Computed values

Formula	Symmetry	System	Functional	Remark	Result
Cu2O(100) with 5.6 bridging OH per nm² (a model of copper's native oxide)	-	reaction [C4H9O3P]H* + Ru(EtCp)2 → [C4H9O3P]Ru(EtCp)* + EtCpH (Ru(EtCp)2 = bis(ethylcyclopentadienyl)ruthenium) at a full inhibitor layer of butylphosphonic acid (bound by BuPO3H2 + OH* → PC4H10O3* + H2O; 5.6 per nm²), 1.43 nm² cell, gas at 10 Pa	transition-state theory on r²SCAN+rVV10	not checked against measurements; a surface atom is drawn up, over an unknown barrier; from a constrained structure, not a true saddle; with estimated vibrations	log10 of the fraction of impinging molecules that react at 250 °C -80.6
α-quartz silica	-	Ag<sub>Si</sub>, lowest-energy structure taken separately for each charge	r2SCAN	not checked against measurements	relaxation volume of the defect with charge -2, electron chemical potential at the VBM 20.2 Å3; relaxation volume (charge state -2, electron reservoir at the CBM) -9.6 Å3
W(110) (clean surface)	-	reaction OctSH → C8H17S* + H* (by C-H scission; OctSH = 1-octanethiol), 1.48 nm² supercell	RPBE//r²SCAN+rVV10	not checked against measurements	reaction energy before product desorption, relative to the separated reactants -0.28 eV
La2BiN	P4/nmm	r2SCAN structure	r²SCAN + Boltzmann transport with a constant mean free path	not checked against measurements; without dispersion, so weakly bound layers or chains may lie too far apart; its Fermi surface is small, so slight doping could change this greatly; it has a gap, or nearly one, in some functional, so may be no metal	transverse ordinary magnetoresistance Δρ/ρ<sub>0</sub> (three-axis mean, B × mean free path = 100 T·nm) 4.5 %; transverse ordinary magnetoresistance Δρ/ρ<sub>0</sub> (three-axis mean, B × mean free path = 1000 T·nm) 120 %; ordinary (orbital) longitudinal magnetoresistance averaged over three axes at a field–mean-free-path product of 100 T nm 0.58 %; ordinary (orbital) longitudinal magnetoresistance averaged over three axes at a field–mean-free-path product of 1000 T nm 3.4 %
amorphous Ga<sub>2</sub>O<sub>3</sub> (a-Ga<sub>2</sub>O<sub>3</sub>)	-	15 non-hydroxyl O atoms (those within 4 Å of the defect) at interstitial H (charge +1; as a hydroxyl; nearest metals Ga at 2.5 Å, Ga at 2.6 Å, Ga at 2.9 Å, Ga at 3.0 Å and Ga at 3.3 Å)	r2SCAN	not checked against measurements; a learned potential made the glass; without the cell's charged background, about 0.2 eV higher per unit of positive charge	average initial-state O 1s core-level binding energy shift relative to the same atoms in the defect-free structure 0.16 eV
amorphous Al<sub>2</sub>O<sub>3</sub> film surface with an areal OH density of 7.2/nm²	-	Mo(CO)6 adsorbed on a full inhibitor layer of butylamine (bound by BuNH2 + OH* → C4H10N* + H2O; 3.6 per nm²), 1.11 nm² supercell	r²SCAN+rVV10	one patch of a glass that a learned potential made; the slab has a lower form	shortest O–H distance between the molecule and an inhibitor (O in the molecule, H in the inhibitor) 2.35 Å; precursor Mo height above the top non-hydrogen atom of the undisturbed layer -0.6 Å; net charge of the adsorbed molecule by Bader charge analysis -0.05 e
tetragonal-phase (P4mm) BaTiO<sub>3</sub>(001) with SrO-terminated SrRuO<sub>3</sub>(001) top and bottom contacts shorted together	-	17 cation planes thick, ending in TiO2, cubic perovskite SrRuO3 strained to fit the film, abrupt single-domain model, with Hf in place of all the outermost cations at its top interface	PBEsol on r²SCAN+rVV10 geometries	not checked against measurements; a band edge may be pinned at the Fermi level	change in mean electron barrier of both interfaces on polarization reversal (P<sub>up</sub> − P<sub>down</sub>) 0.07 eV
amorphous In-Ga-Zn oxide (In:Ga:Zn = 2:1:2)	-	Ga atom (bonded to 4 O; 3.60 Å from the defect) at an O vacancy holding one H (charge +1; as H on metal; the missing O was bonded to 1 In, 1 Ga and 1 Zn; nearest metals Ga at 1.6 Å, Zn at 2.0 Å, In at 2.4 Å, Zn at 3.5 Å and Zn at 3.7 Å)	LAK on r²SCAN geometries	such values missed their lab check; a learned potential made the glass	C_Q(⁷¹Ga) -7.2 MHz
SiI<sub>2</sub>_ads on copper (111)	-	-	rev-vdW-DF2	some starts fell apart, so it may be short-lived	ΔZPVE on adsorption 0.02 eV; q<sub>ads</sub> (Bader) 0.02 e; ΔWF on adsorption, 0.9 nm² per adsorbate -0.09 eV; highest adsorbate normal-mode frequency (harmonic approximation) 390 1/cm
the gas-phase dissociative ionization e⁻ + [MgBr2]2 → MgBr2⁺ + MgBr2 + 2 e⁻	-	-	B2GP-PLYP-D3(BJ)//ωB97X-D3(BJ)	not checked against measurements	E<sub>th</sub> (thermochemical, 0 K) 12.12 eV
pristine monoclinic HfO<sub>2</sub>(001)	-	etch step *HfF2 + HF(g) → *HfF2-F + H (on 1 O) (HF splitting its H-F bond; once the site has reacted with 2 HF), 1.06 nm² surface cell	ωB97M-V//r²SCAN+rVV10	not checked against measurements; a barrierless path may exist; a higher saddle may lie on the way; a lower path may exist; the saddle covers only a later part of the step; the saddle may be that of another motion; the surface is metastable, as it has a lower form	E(TS) − E(adsorbed state) 0.36 eV; transition-state energy relative to the separated reactants -0.25 eV
amorphous oxide with a metal composition of In:Ga:Zn = 4:1:1	-	Zn atom (bonded to 4 O; 3.74 Å from the defect) at an O vacancy (charge 0; the missing O was bonded to 2 In, 1 Ga and 1 Zn; nearest metals Ga at 1.3 Å, In at 2.0 Å, In at 2.4 Å, Zn at 2.5 Å and In at 3.5 Å)	HSE06 on r²SCAN geometries	such values missed their lab check; a learned potential made the glass	nuclear quadrupole coupling constant C_Q of ⁶⁷Zn 28.7 MHz